Within HSE06 at r2SCAN's lattice, the sulfur–carbon complex (S_O–C_O) in monoclinic HfO₂ (No. 14) (charge +4, at a 3-fold site of O, C1 symmetry, local vibrational mode: the highest of 3, mainly a stretch of O-C) (remark: its lab check passed, but had no case like this) is found to have a harmonic vibrational frequency of 1382 1/cm.
Bi solute atom at the Σ3 (112) symmetric tilt grain boundary about [1-10] in fcc Cu (optimal segregation site, A = 0.63 nm² per solute atom) was studied in r²SCAN, where its distance from the Bi solute to the nearest Cu atom equals 2.61 Å, its Bader charge of solute Bi equals 0.22 e and its Voronoi atomic volume of segregated Bi equals 14.9 Å^3.